DFT results

| Formula | Symmetry | Case | Functional | Remark | Result |
|---|---|---|---|---|---|
| double perovskite caesium sodium bismuth chloride | - | - | r2SCAN+rVV10 | - | modulus of rigidity 13 GPa; elastic modulus (E) 33 GPa |
| CsAgThS3 | Cmcm, #63 | - | Slack's formula on r2SCAN+rVV10's elastic constants | - | lattice thermal conductivity at room temperature from the Slack model 2.6 W/m-K |
| SrFe2(SeO3)4 | P2/m, #10 | - | Boltzmann equation in r2SCAN+U | without scattering by spins | ratio of maximum to minimum directional lattice thermal conductivity at room temperature from the Boltzmann transport equation with r2SCAN+U 1.71; lowest directional κL at room temperature (r²SCAN+U) 2.60 W/m-K; r2SCAN+U BTE lattice thermal conductivity κ_lat at room temperature, averaged over x, y and z 3.33 W/m-K |
| LaMnInO5 | Pbam | (121) surface | r2SCAN+U | - | surface energy γ 1.23 J/m² |
| orthorhombic germanium(II) sulfide | Pnma, #62 | - | derived from AMSET without the carriers' screening of phonons (r2SCAN's bands fitted to HSE06's, with spin-orbit coupling), and from the phonons' Boltzmann equation (r2SCAN+rVV10) | - | maximum n-type thermoelectric figure of merit at 600 K (κL scaled from 300 K) 0.5 |
| Ho6YSe8 | Fm-3m | - | r2SCAN+rVV10 | 4f moments left out | magnetic moment per atom 0.00 μ_B/atom |
| Cs2HfS3 | Cmcm, #63 | temperature: 50 | r2SCAN+rVV10 | - | c-axis κ_lat at 50 K from first-principles Boltzmann transport (r²SCAN) 4.28 W/m-K |
| double perovskite Ba2YReO6 | - | - | DFT-r2SCAN | - | K0 154 GPa |
| YAlSe3 | Pnma, #62 | wavelength: 193, thickness: 2000, diameter: 80, bias: 5, gap: HSE06, bands: semilocal | a photodiode's simulation (drift-diffusion, with HSE06's gap and AMSET on r2SCAN's bands) | - | photodetector bandwidth 2.42 GHz; photodiode quantum efficiency (QE) at 193 nm 100 %; bandwidth-efficiency product 2.42 GHz; saturation current density J_sat 182.4 A/cm² |
| Li3Ni5O10 | P1 | - | Boltzmann equation in r2SCAN+U | - | relative contribution of phonon coherences to the lattice thermal conductivity at room temperature (BTE, r2SCAN+U) 7.16 %; mean fractional linewidth ⟨Γ/ω⟩ at room temperature from the r2SCAN+U phonon Boltzmann equation 1.81 % |
| Cu3In | P6_3/mmc, #194 | - | r2SCAN, from the Fermi surface | - | mean plasma energy ħω_p 8.10 eV |
| BaSrMn2O6 | P6_3/mmc, #194 | - | r2SCAN+U | - | volume 12.2 Å3/atom |